Calculations on InSe₂ (space group P-3m1) with GW (G0W0 from PBE) yield a density of states within about 0.2 eV of the Fermi level of 0.569 states/eV per atom and a mean Fermi velocity of 6.847 10⁵ m/s. With AM05, we obtain for MgGa₂Te₄ (space group I422) (remark: doubtful: it includes the strain energy of another functional's geometry) a formation energy of -0.32 eV per atom. With PET-OMat-S (machine-learned potential), we obtain for TiCo₂Ge (space group P4₂/mmc) a transverse speed of sound in a polycrystal of 2.842 km/s and an elastic Debye temperature of 406.1 K. Calculations on Sr2MgCd3 (space group Cm) with GGA-PBEsol yield a formation energy of -0.28 eV per atom. Calculations on Ga₂S₃ (space group I4₁md) (-1% uniaxial strain parallel to [001]) with GGA-PBEsol yield a hole mass (harmonic mean over directions) of 0.598 m_e, an energy relative to the unstrained cell of 0.525 meV/atom and a uniaxial stress, positive in tension of -0.486 GPa. Calculations on HfZr3S3Se5 (space group Cm) (at 8 GPa) with r²SCAN+D3(BJ) (remark: doubtful: the gap is so narrow that the bands may be crossed or inverted) yield a calculated smallest direct gap of 0.272 eV. Calculations on CrHgTe₄ (space group P2/m) with GGA-PBEsol yield a magnetic moment of 0.00 μB per atom. Calculations on Ba₄N₂HCl (space group R-3m) with r²SCAN (remark: doubtful: two programs disagree under PBEsol) yield a formation energy of -1.15 eV per atom.